Calculated properties

## breakup of surface-bound CHOH into adsorbed CH and OH fragments on the (111) face of iridium already carrying 5.8 CH3C per square nanometer, A = 1.03 nm²
RPBE//rev-vdW-DF2 results
remark: not checked against measurements
reaction energy for separately adsorbed reactants and products: -0.04 eV

## Al(CH3CH(CH2)CH3)3F* → Al(CH3CH(CH2)CH3)3* + F* on the Al/Ru-terminated RuAl(110) surface
optB88-vdW//rev-vdW-DF2 results
remark: this method puts whole depositions too far uphill
reaction energy for separately adsorbed reactants and products: -0.04 eV

## amorphous InGaZnO4, reaction In-O + NH3 → In-NH2 + H-O of one molecule with one In-O bond, at one 2.13 Å bond picked as typical, with the attacked In bonded to 5 O, and the leaving O to 1 Ga, 2 Zn and 1 In at angles of 110°, 114° and 116° to the bond
r2SCAN on r2SCAN+rVV10 geometries results
remark: the same calculation in r2SCAN+rVV10 missed its lab check on reaction energies; a learned potential made the glass; other bonds change too; the search is unsure in glasses with a metal
energy of the product minus that of the free molecule plus the empty glass: 1.87 eV

## N2H4* → NH2NH* + H* on Cp-precovered Mo(321) (2.4 Cp/nm²), A = 1.67 nm²
RPBE//rev-vdW-DF2 results
remark: not checked against measurements; the layer has a lower arrangement that the search missed
reaction energy for separately adsorbed reactants and products: -0.72 eV

## CNH2(a) → CNH(a) + H(a) on the Al-terminated (100) face of NiAl
rev-vdW-DF2 results
remark: not checked against measurements
reaction energy for separately adsorbed reactants and products: -0.98 eV

## reaction MoO2Br2* + SiI3* → MoO2Br* + SiBrI3* on Mo/Si-terminated tetragonal MoSi2(110)
rev-vdW-DF2 results
remark: this method puts whole depositions too far uphill
reaction energy for separately adsorbed reactants and products: 0.71 eV

## reaction Ni(cyclo[CCHCHCHCH])(Cp)* → Ni(Cp)* + cyclo[CCHCHCHCH]* on Al-terminated Ni2Al3(10-11)
rev-vdW-DF2 results
remark: this method puts whole depositions too far uphill
reaction energy for separately adsorbed reactants and products: -0.73 eV

## Cl transfer from adsorbed SiCl2CH3 to the Si/Ti-terminated C54-TiSi2(131) surface (unit cell with a < b < c) to give SiClCH3* and Cl*
r2SCAN+rVV10//rev-vdW-DF2 results
remark: not checked against measurements
reaction energy for separately adsorbed reactants and products: -0.41 eV

## NH2/NH-terminated β-Si3N4(0001) (6.0 NH2/nm², 6.0 NH/nm²), etch step (*N)SiF3 + SF4(g) → *N(SF3) + SiF4(g) (SF4 breaking the last Si-N back bond; once the site has reacted with 2 HF; the site also has a dative bond), in-plane cell area of 1.50 nm²
HSE06-D3(BJ)//r2SCAN+rVV10 with a ωB97M-V cluster correction results
remark: not checked against measurements; other bonds change too; the reference surface relaxed to a lower form
reaction energy ΔE_r (free reactants → free products): 0.68 eV
reaction energy from separated reactants to adsorbed products: 0.35 eV

## unpassivated Co(0001) surface, reaction SiHMe3 → SiMe3* + H* (dissociative adsorption), surface supercell of 0.84 nm²
RPBE//r2SCAN+rVV10 results
remark: not checked against measurements
overall reaction energy, from the separated reactants to the product: -0.11 eV
E(product, best site found) − E(separated reactants): -0.21 eV

## bare GaP(110), etch step *GaF2 + F2(g) → *GaF2-F + F (on 1 P), where F is shared with Ga (F2 splitting its F-F bond; once the site has reacted with 2 F2), 1.25 nm² cell
HSE06-D3(BJ)//r2SCAN+rVV10 results
remark: not checked against measurements; a surface atom is also pulled from its site
energy of the product state with respect to the non-interacting reactants: -5.92 eV

## AlH3I(ads) → AlH2I(ads) + H(ads) on Al/Cu-terminated θ-CuAl2(101)
RPBE//rev-vdW-DF2 results
remark: this method puts whole depositions too far uphill
reaction energy for separately adsorbed reactants and products: -0.45 eV

## low-cristobalite SiO2(101) carrying 4.9 single (Q³) SiOH groups per 100 Å², reaction O-GaEt(OH)* + H2O → O-Ga(OH)2* + C2H6 (co-reactant's ligand exchange; following O-H* + GaEt3 → O-GaEt2* + C2H6 and then O-GaEt2* + H2O → O-GaEt(OH)* + C2H6; the grafted Ga is bonded to one O and one OH of the surface), simulation cell of area 1.63 nm²
RPBE//r2SCAN+rVV10 results
remark: not checked against measurements
reaction energy after byproduct desorption, relative to the separated reactants: -0.29 eV
reaction energy ΔE at the best site sampled, with reactants and products at infinite separation: -0.62 eV
reaction energy from isolated reactants to adsorbed products (before desorption): -0.15 eV
desorption energy of the gaseous byproduct: -0.14 eV

## dissociation of adsorbed RhCl(CO)2 into adsorbed Rh(CO)2 and Cl on Rh(100)
r2SCAN+rVV10//rev-vdW-DF2 results
remark: this method puts whole depositions too far uphill
reaction energy for separately adsorbed reactants and products: -0.59 eV

## the reaction HfCp2* → Hf(cyclo[CCHCHCHCH])(Cp)* + H* on Si-terminated HfSi(210) (axes b < c < a)
RPBE//rev-vdW-DF2 results
remark: this method puts whole depositions too far uphill
reaction energy for separately adsorbed reactants and products: -0.21 eV

## dissociation of adsorbed BH2 into adsorbed BH and H on Pt(111)
RPBE//rev-vdW-DF2 results
remark: not checked against measurements
reaction energy for separately adsorbed reactants and products: -0.81 eV

## the reaction CH3CCC(CH3)O* → CH3CCCCH3* + O* on Co/Si-terminated CoSi2(110)
r2SCAN+rVV10//rev-vdW-DF2 results
remark: not checked against measurements
reaction energy for separately adsorbed reactants and products: -0.84 eV

## reaction Cu(dmap)2* → Cu(CH3N(CH3)CH2C(CH3)O)(dmap)* + H* on Al/Cu-terminated η2-CuAl(001) (axes b < c < a), dmap: 1-dimethylamino-2-propoxide
RPBE//rev-vdW-DF2 results
remark: this method puts whole depositions too far uphill
reaction energy for separately adsorbed reactants and products: 0.85 eV

## reaction Hf(NH2)CpCl2* → Hf(NH2)Cl2* + (Cp)* on Hf/N-terminated HfN(100)
rev-vdW-DF2 results
remark: this method puts whole depositions too far uphill
reaction energy for separately adsorbed reactants and products: 0.58 eV

## H loss from SiH3Cl* to form SiH2Cl* and H* on the Si-terminated (112) facet of tetragonal-phase WSi2 already carrying 9.6 Si adatoms per nm², A = 1.24 nm²
r2SCAN+rVV10//rev-vdW-DF2 results
remark: not checked against measurements; the surface itself rearranges
reaction energy for separately adsorbed reactants and products: -1.09 eV

## fluorinated α-Al2O3(0001), θ(F) = 15.3 nm⁻², ligand transfer F* + B(CH3)3 → CH3* + BF(CH3)2, which hands CH3 to a top Al atom (originally bonded to 3 O and 3 F), cell area 1.37 nm²
HSE06-D3(BJ)//r2SCAN+rVV10 results
remark: not checked against measurements; a surface atom is also pulled from its site
reaction energy from the separated reactants to the adsorbed products, before desorption: 1.99 eV

## Si0.5Ge0.5(100)-(2×1), with one H on each dimer atom, etch step (*Si)2(*SiH)GeH → the surface without it + GeH2(g) (GeH2 leaving, with its neighbour's H), at the Ge that starts bonded to H at 1.54, Si at 2.40, Si at 2.41 and Si at 2.44 Å, whose 2.41 Å bond breaks, whose 2.40 Å bond breaks, whose 2.44 Å bond breaks, 1.22 nm² cell
r2SCAN+rVV10 results
remark: not checked against measurements; one random arrangement of the alloy
reaction energy (to the separated products, at the best site found): 6.40 eV

## formation of cyclo[CH(SiH2)CHCHCHCH]* and H* from cyclo[CH(SiH3)CHCHCHCH]* on the Ti5Si3(0001) facet with Si/Ti termination
optB88-vdW//rev-vdW-DF2 results
remark: not checked against measurements; the program warned about an electronic state
reaction energy for separately adsorbed reactants and products: -1.27 eV

## step cyclo[CH(SiH3)CHCHCHCH]* → (C5H5)* + SiH3* on Ni/Si-terminated NiSi(010) (axes b < a < c)
RPBE//rev-vdW-DF2 results
remark: not checked against measurements; a pose with a barely broken bond is lower
reaction energy for separately adsorbed reactants and products: -0.20 eV